First-principles data

crystal, system, theory, remark, result
reaction Ru(cymene)(tmm)* → Ru(tmm)* + cymene* on Ru(0001) precovered with 5.0 H per nm², "1.59 nm² cell, cymene: p-cymene, tmm: trimethylenemethane", harmonic transition-state theory on rev-vdW-DF2, "this method missed its lab check on clean surfaces' barriers; the search may have missed a lower arrangement of the layer; any barrier to entering the layer is left out; the saddle is mainly another motion than the bond's breaking; may be too fast, as any rise to the separated fragments isn't counted", decadic logarithm of the reactive sticking coefficient at 300 °C in the absence of blocking by the layer 0.0
reaction Rh(acac)(cod)* → Rh(cod)* + acac* on Rh(211) precovered with 5.6 CH3 per nm², "1.78 nm² cell, acac: acetylacetonate, cod: 1,5-cyclooctadiene", harmonic transition-state theory on RPBE//rev-vdW-DF2, "the barrier may be too high, as the path starts above the reactants' lowest state; DFT didn't follow the whole path; may be too fast, as any rise to the separated fragments isn't counted", decadic logarithm of the reactive sticking coefficient at 300 °C in the absence of blocking by the layer -39.2
decomposition of surface-bound MoO2I2 to surface-bound MoOI2 and O on Mo(110) with 14.3 coadsorbed Al atoms per nm², 1.12 nm² cell, harmonic transition-state theory on optB88-vdW//rev-vdW-DF2, "the same calculation in rev-vdW-DF2 missed its lab check on clean surfaces' barriers; may be too fast, as any rise to the separated fragments isn't counted", log10 of the reaction probability per gas-surface collision at 300 °C 0.0
reaction Ir(CH2CHCHCH2)(Cp)* → Ir(Cp)* + CH2CHCHCH2* on Ir(211) precovered with 7.7 NH per nm², 1.82 nm² cell, harmonic transition-state theory on rev-vdW-DF2, "this method missed its lab check on clean surfaces' barriers; the barrier may be too high, as the path starts above the reactants' lowest state; any barrier to entering the layer is left out; may be too fast, as any rise to the separated fragments isn't counted", decadic logarithm of the reactive sticking coefficient at 300 °C in the absence of blocking by the layer 0.0